With PBEsol, we obtain for Pt3Pd3GeSi2 (P-62m) an electronic density of states near the Fermi level (within about 0.2 eV) of 0.188 states/eV per atom.

Calculations on tetragonal Ba3ZrTi2O9 (P4/mmm) ((100)-plane biaxial strain: -1.5%) with rigid-ion Morse (force field) yield a strain energy per atom of 6.322 meV per atom and an average in-plane stress (σxx + σyy)/2 (tensile > 0) of -5.129 GPa.

With PBEsol, we obtain for orthorhombic BaSrRu2O6 (Amm2) (+2.4% equibiaxial strain in (001), other strain components zero) an average nearest-neighbor distance ⟨dNN⟩ of 2.134 Å, a d_min(Sr–first shell) of 2.556 Å and a longest center-to-vertex distance in the Sr coordination polyhedron of 2.665 Å.

Calculations on monoclinic HfNb2TiC4 (C2/m) with r2SCAN+rVV10 yield an electronic density of states near the Fermi level (within about 0.2 eV) of 0.308 states/eV per atom.